Computed values

With r²SCAN+rVV10//rev-vdW-DF2, we obtain for CH3CH2OH* → CH3CHOH* + H* on Ru(0001) with 1.9 chd per nm² (1.59 nm² cell, chd: 1,3-cyclohexadiene) (remark: the same calculation in rev-vdW-DF2 missed its lab check on clean surfaces' barriers; the clean surface's cell may differ in width) a difference in gas-referenced transition-state energy between the covered and clean surfaces (covered − clean) of 0.43 eV.
With RPBE//r²SCAN+rVV10, we obtain for the reaction HCl(g) → HCl(surface, split or whole) on rearranged configuration of a-SiO2 with free surface OH after HCl adsorption at 0.7 molecules/nm² (A = 1.45 nm² per surface cell) (remark: not checked against measurements; a rebuilt layer, which a real surface needn't reach; its edge-sharing tetrahedra may be unusually reactive; one patch of a glass that a learned potential made) an average reaction energy from zero to this coverage of -1.65 eV.
With harmonic transition-state theory on optB88-vdW//rev-vdW-DF2, we obtain for the reaction Ti(CH3NCH2)(N(CH3)2)3* → Ti(N(CH3)2)3* + CH3NCH2* on Si/Ti-terminated Ti5Si3(0001) (remark: the same calculation in rev-vdW-DF2 missed its lab check on barriers; the program warned about an electronic state; no saddle, as the path falls straight to the products) a base-10 logarithm of the forward reaction rate constant in s⁻¹ at 200 °C of 11.7, a base-10 logarithm of the forward reaction rate constant in s⁻¹ at 300 °C of 11.8, a base-10 logarithm of the forward reaction rate constant in s⁻¹ at 400 °C of 11.9 and a 300 °C reverse rate constant per site at unit coverages, log10(k/s⁻¹) of 0.0.
With r²SCAN+rVV10, we obtain for NF3 on the chlorinated (-111) surface of monoclinic HfO2, carrying 2.3 terminal and 6.9 bridging Cl per nm² (molecular adsorption, coverage 0.76 nm⁻²) (remark: not checked against measurements) an adsorption energy (negative if bound) of -0.22 eV.
Calculations on Nb solute at the Σ5(310)[001] STGB in fcc Cu (Γ = 1/0.81 atoms/nm²) with RPBE (remark: only its sign in r2SCAN was checked against measurements) yield a Rice-Wang embrittlement energy per solute atom, signed negative for embrittlers and positive for cohesion enhancers, solute at its lowest-energy site on either fracture surface of 0.57 eV.
Calculations on a surface W atom (bonded to 10 W, and to N of the adsorbate; level with the adsorbate-free surface's top heavy atom; one of 2 alike) beside the adsorbed product of the step N2H4 → NHNH2* + H* (N2H4 dissociates at a bond to H) on clean (110) surface of tungsten (areal coverage of 0.88 per square nanometer) with r²SCAN+rVV10 (remark: the product may have lower forms) yield a shortest W–W bond length of 2.68 angstrom, a maximum bond distance r_max(W–W) of 3.20 angstrom and a d(W–N_ads) of 2.13 angstrom.
With r²SCAN, we obtain for a (011)-oriented surface of TiSi (Pnma) (FeB-type structure, axes b < c < a, 17.6 Å slab, relaxed in the 1×1 cell, cut between atomic planes 0.62 Å apart, with Si outermost on both sides, for the outermost Si atom) (remark: r2SCAN probably overstates the clean faces' magnetism) an outward relaxation relative to the bulk-terminated position of -0.04 angstrom, a magnitude of the lateral shift from the unrelaxed bulk position of 0.15 angstrom, a net Bader charge of -0.94 e, a nearest-neighbour Si-Si distance of 2.336 angstrom and a local magnetic moment of 0.03 μ_B.
With LAK on r²SCAN geometries, we obtain for a Zn atom (bonded to 4 O at 1.91 to 2.01 Å) in In-Ga-Zn oxide (amorphous, 2:1:2 metal atomic ratio) (pristine, quenched model 7) (remark: such values missed their lab check; a learned potential made the glass) a ⁶⁷Zn quadrupole coupling constant (C_Q) of 12.2 MHz.
Calculations on a calcium-on-lanthanum substitution complexed with a magnesium-on-aluminum substitution in rhombohedral AlLaO3 (R-3c) (charge 0, atom: Mg with 6 O at 1.96 to 2.14 Å, part of the defect) with PBEsol ΔSCF on r²SCAN geometries (remark: such values missed their lab check, which had only other elements; the frozen core may make Mg's shifts 10 to 20% too large) yield a ΔEB(Mg 2p) relative to Mg_Al (q = -1) of 0.41 eV.
Calculations on a germanium-on-iridium substitution in IrO2 (P4_2/mnm) (chemical potentials bounded by the elemental phases or spontaneous vacancy formation, competing compounds not considered) with r²SCAN (remark: not checked against measurements) yield a solution energy of Ge under Ir-rich conditions, relative to bulk Ge of -2.16 eV and a solution energy of Ge under O-rich conditions, relative to bulk Ge of -5.02 eV.
Calculations on the N dopant at the O site of amorphous Ga-Zn-O with cation ratio Ga:Zn = 1:2 (in place of an O atom that was bonded to two Ga (1.89, 1.95 Å) and two Zn (2.09, 2.15 Å)) with HSE06 (relaxed in HSE06) (remark: a learned potential made the glass; not checked against measurements, and a related check on crystals missed; one site in one model; may include the glass's own relaxation) yield a (0/+) thermodynamic transition level below the conduction band edge of 0.64 eV, a (-/0) thermodynamic transition level below the conduction band edge of 1.22 eV, a (-/+) thermodynamic transition level above the valence band edge of 1.89 eV, a (0/+) thermodynamic transition level above the valence band edge of 2.17 eV and a (-/0) thermodynamic transition level above the valence band edge of 1.60 eV.
With HSE06 + one-dimensional multiphonon theory, we obtain for interstitial H in 2H-WS2 (P63/mmc) (net spin 0 μB at charge +1 and 1 μB at charge 0, in a metastable form at charge +1) (remark: one vibration describes it poorly; from an extrapolated curve; near or past the s-wave limit, so it only shows fast capture; such values missed their lab check badly, and real capture can be far faster) a σn (direct multiphonon, 300 K, q = +1) of 1.1e-13 cm², a σn (direct multiphonon, 150 K, q = +1) of 2.1e-13 cm², a σn (direct multiphonon, 450 K, q = +1) of 7.6e-14 cm², a direct multiphonon electron capture coefficient at 300 K for the defect in charge state +1 of 1.8e-06 cm³/s and a local Arrhenius activation energy of the electron-capture cross-section σn at about 300 K, trap charge +1 before capture of -0.02 eV.